C/O co-substituted wurtzite-type Al0.67Sc0.33N with anion fractions x_C = 4.17% and x_O = 4.17%, σ = 0, Al32Sc16C2N44O2 SQS (one configuration), homogeneous P reversal, wurtzite → h-BN-like → inverted wurtzite by DFT-LDA (remark: not checked against measurements) => ferroelectric switching barrier 50.6 meV per formula unit, energy difference between the reversed and initial states at fixed dopant positions 20.5 meV per formula unit, spontaneous polarisation along c, taken as half the switched charge 100.5 μC/cm2
amorphous oxide with a metal composition of In:Ga:Zn = 2:1:2, O atom (bonded to 1 In and 2 Zn; 2.83 Å from the defect) at an O vacancy holding one H (charge -1; as H on metal; the missing O was bonded to 2 In and 1 Ga; nearest metals Ga at 1.6 Å, In at 1.6 Å, In at 2.8 Å, Ga at 3.2 Å and Zn at 3.5 Å) by r2SCAN meta-GGA (remark: not checked against measurements; a learned potential made the glass; it may ionize in a larger cell; metals trap two of the electrons, and in HSE06 such forms are almost never as stable as charge +1; without the cell's charged background, about 0.2 eV higher per unit of positive charge; with the core hole its sign may differ) => O 1s BE shift (initial state only) vs. mean O BE of the defect-free film -0.81 eV, initial-state chemical shift of the O 1s XPS binding energy from the same atom's defect-free value -0.04 eV
rearranged form of fluorinated monoclinic HfO2(-111), with F, then modified (O replaced by 2 F: 1.5 per nm²), recoil ejection of HfF5 from the surface, 13.84 eV recoil along the outward surface normal applied to HfF5 as a unit, bridging ligands included, 2 Hf-O, 1 Hf-F and 5 F-Hf surface bonds, Hf 3.77 Å beneath the topmost atom, 1.31 nm² supercell, T = 0 K, single MD trajectory, fragment taken as the kicked atoms with any ligands carried along, less any that detached by r2SCAN molecular dynamics (remark: may be off, as the trajectory didn't conserve energy well) => rise of the leaving fragment at t = 166.11 fs 3.57 Å, rise of the leaving fragment at t = 195.79 fs 4.02 Å, rise of the leaving fragment at t = 231.21 fs 4.50 Å, rise of the leaving fragment at t = 278.42 fs 5.02 Å, rise of the leaving fragment at t = 327.51 fs 5.50 Å
an extra Ti atom in hydrogenated amorphous silicon nitride (SiN:H) with 20% H, charge +1, mean over cells by HSE06 on r2SCAN geometries (remark: not checked against measurements; the glass is a bond-switching model; charge or spin leaves the guest in some cells; a lower path may be missing) => migration barrier over 10 Å from the lowest-energy site 3.57 eV